crystal & space group & case & theory & result & measured \\
\hline
orthorhombic BaFe$_2$S$_3$ & Cmcm, No. 63 & - & HSE06 hybrid DFT & theoretical minimum vertical gap between the valence and conduction bands 2.14 eV & - \\
Be3P4O13 & P41212 & - & r2SCAN meta-GGA & E$_f$ -2.55 eV atom⁻¹ & - \\
hexagonal NaNbS$_2$ & P6$_3$/mmc, No. 194 & - & DFT (PBE) & E$_f$ -1.24 eV atom⁻¹ & - \\
orthorhombic KLi$_2$NbO$_4$ & Ama2, No. 40 & - & HSE06 hybrid DFT & theoretical minimum vertical gap between the valence and conduction bands 6.15 eV & - \\
tetragonal Cs$_2$Ba$_4$Si$_2$O$_8$(O$_2$) & I4/m, No. 87 & - & r2SCAN meta-GGA & volume per atom 17.9 Å3/atom & - \\
triclinic BaBeGe$_2$Te$_6$ & P1, No. 1 & - & HSE06 hybrid DFT & theoretical minimum vertical gap between the valence and conduction bands 1.62 eV & - \\
monoclinic Cs$_6$GaSb$_3$ & P2$_1$/m, No. 11 & - & r²SCAN+rVV10 & modulus of elasticity in shear 9 GPa; tensile modulus 23 GPa & - \\
monoclinic NiFeOF$_3$ & P2$_1$, No. 4 & - & r²SCAN+U & E$_f$ -2.19 eV atom⁻¹ & - \\
tetragonal ordered K$_{0.5}$Na$_{0.5}$Mn$_2$As$_2$ & P4/mmm, No. 123 & - & r2SCAN meta-GGA & maximum on-site magnetic moment 3.79 Bohr magnetons; J$_s$ 0.00 T; magnitude of the spin polarisation P at the Fermi energy 0.0 %; energy by which FM order is favored over the best competing order -296.6 meV per magnetic atom & - \\
rhombohedral Co$_3$V$_3$O$_8$ & R$\bar{3}$m, No. 166 & - & r2SCAN meta-GGA & net magnetic moment μ 0.14 Bohr magnetons per atom & - \\
monoclinic Ba$_3$Ti$_2$Tc$_2$O$_{11}$ & P2/m, No. 10 & - & r²SCAN+U & maximum on-site magnetic moment 1.13 Bohr magnetons; J$_s$ 0.00 T; energy by which FM order is favored over the best competing order -400 meV per magnetic atom & - \\
tetragonal Ca$_2$FeO$_4$ & I4/mmm, No. 139 & - & r²SCAN+U & volume per atom 11.9 Å3/atom & - \\
cubic strontium hafnium oxide & - & start: r²SCAN & GW (G0W0 from r²SCAN) & theoretical band gap E$_g$ 6.05 eV & band gap 6.1 eV (cubic perovskite) \\
orthorhombic vanadium(II) oxide & Pmmn, No. 59 & - & r²SCAN+U+rVV10 & crystal density 5.61 g/cc; formation energy ΔE$_{cp}$ relative to the most competing phases -32 meV/atom & VO (Fm-3m): density 5.758 g/cm³ \\
monoclinic NHCl & Cm, No. 8 & - & r²SCAN+rVV10 & E$_f$ -0.11 eV atom⁻¹ & - \\
Na3In2Bi3 & Cmcm & - & r²SCAN+rVV10 & volume per atom 31.2 Å3/atom & - \\
orthorhombic Fr$_2$Zn$_3$S$_4$ & Ibam, No. 72 & - & HSE06 hybrid DFT & net magnetic moment μ 0.00 Bohr magnetons per atom & - \\
BeHPO4·H2O & Cc & - & HSE06 hybrid DFT & theoretical minimum vertical gap between the valence and conduction bands 7.78 eV & - \\
Cs2KTiF6 & I4/mmm & - & HSE06 hybrid DFT & E$_f$ -3.26 eV atom⁻¹ & - \\
URu3B2 & P6/mmm & - & DFT (PBE) & crystal density 12.01 g/cc; formation energy ΔE$_{cp}$ relative to the most competing phases -50 meV/atom; cohesion energy 6.96 eV atom⁻¹; DOS(E$_F$) 0.59 per eV per atom & - \\
LaAuZn & Pnma & - & DFT (PBE) & crystal density 9.57 g/cc; formation energy ΔE$_{cp}$ relative to the most competing phases -28 meV/atom; cohesion energy 3.48 eV atom⁻¹; DOS(E$_F$) 0.56 per eV per atom & - \\
monoclinic Zn$_2$AlSi$_2$N$_5$ & P2$_1$, No. 4 & - & DFT (PBE) & volume per atom 10.6 Å3/atom & - \\
trigonal CeAc$_3$O$_6$ & P3m1, No. 156 & - & r2SCAN meta-GGA & E$_f$ -3.59 eV atom⁻¹ & - \\
monoclinic zirconium(II) chloride & C2/m, No. 12 & - & r²SCAN+D4 & E$_f$ -1.84 eV atom⁻¹ & ZrCl2 (phase not stated): formation enthalpy -120 kcal/mol (single crystal, 298.15 K) \\